When Zr2Zn3Al in Pmm2 is calculated with PBEsol (remark: without LO-TO splitting), the top zone-centre optical mode is 352 cm^-1.
We ran rev-vdW-DF2 on Hf2SnSe6 in P-3m1 (remark: without LO-TO splitting) and found that its top zone-centre optical mode is 253 cm^-1.
When LaPtIn3 in I4mm ((001) plane strained biaxially by -1%) is calculated with r2SCAN (remark: without LO-TO splitting), the top zone-centre optical mode is 187 cm^-1.
When Bi4As2Se3 in P-3m1 (-1% uniaxial strain parallel to [1-100]) is calculated with HSE06+D3 (remark: without LO-TO splitting), the top zone-centre optical mode is 187 cm^-1.
When AsSeCl in P3m1 (P = 3 GPa) is calculated with HSE06+D3 (remark: without LO-TO splitting), the top zone-centre optical mode is 300 cm^-1.
We ran r2SCAN on Rb2Cu2HfS4 in C222 (+3% uniaxial strain parallel to [001]) (remark: without LO-TO splitting) and found that its top zone-centre optical mode is 386 cm^-1.
When Tl2SrSnTe4 in I-42m is calculated with PBEsol (remark: without LO-TO splitting), the top zone-centre optical mode is 165 cm^-1.
When luzonite-type InGa3P4 is calculated with PBEsol (remark: without LO-TO splitting), the top zone-centre optical mode is 357 cm^-1.